Computed values

[r2SCAN ΔSCF] amorphous HfO2 between TaN(001) electrodes with 4.8 more O per nm², Ta atom (bonded to 5 N at 2.17 to 2.27 Å and 1 Ta at 2.85 Å; 2.1 Å from the defect's centre; 4.5 Å into the electrode from the electrode's outer plane) at an N vacancy (4.4 Å into the electrode from the electrode's outer plane) in a stack (remark: atoms' shifts narrowly missed their lab check; one small model of the interface; the stack has a lower, rebuilt form): Ta 4f core-level shift relative to the same atom in the defect-free structure = -0.57 eV
[PBEsol ΔSCF on r2SCAN geometries] amorphous Ta2O5 between TiN(001) electrodes with 5.2 more O per nm², Ta atom (bonded to 5 O at 1.83 to 2.18 Å; 3.3 Å into the amorphous Ta2O5 from the electrode's outer plane) in a stack (remark: atoms' shifts narrowly missed their lab check; one small model of the interface; a final state screened by an electron from the metal, up to 1 eV under the poorly screened one; the shift's zero is unsure by a few tenths of an eV): EB − ⟨EB⟩ for Ta 4f (average taken in amorphous Ta2O5, 3–5.5 Å from the metal) = -0.15 eV, initial-state Ta 4f binding-energy shift, referenced to the average in the a-Ta2O5 at 3–5.5 Å from the metal = 0.06 eV, Ta 4f final-state shift vs. the mean BE in a-Ta2O5 at 3–5.5 Å from the metal = -0.21 eV
[r2SCAN ΔSCF] rutile SnO2 [P42/mnm], N on O's site next to Ta on Sn's site, charge 0, atom: Ta with 1 N at 1.89 Å and 5 O at 2.01 to 2.15 Å, part of the defect (remark: such values missed their lab check, which had only other elements; the frozen core may make Ta's shifts 10 to 20% too large): Ta 4f core-level shift with respect to Ta_Sn in the +1 charge state = -1.24 eV, initial-state contribution to the Ta 4f core-level shift relative to substitutional Ta on the Sn site in charge state +1 = -1.18 eV, final-state screening term in ΔEB(Ta 4f) relative to Ta_Sn(q = +1) = -0.06 eV
[PBEsol ΔSCF on r2SCAN geometries] amorphous Al2O3 sandwiched between TaN(001) electrodes with 4.8 additional O atoms/nm², Ta atom (bonded to 5 N at 2.04 to 2.31 Å; 2.0 Å from the defect's centre; in the electrode's outer plane) at an O vacancy (2.0 Å into the amorphous Al2O3 from the electrode's outer plane) in a stack (remark: atoms' shifts narrowly missed their lab check; one small model of the interface; the stack has a lower, rebuilt form; a lower structure may be missing): Ta 4f core-level shift relative to the same atom in the defect-free structure = -0.65 eV, Ta 4f chemical shift due to initial-state effects, relative to the same atom in the defect-free system = -0.41 eV, final-state contribution to the Ta 4f core-level shift relative to the same atom without the defect = -0.24 eV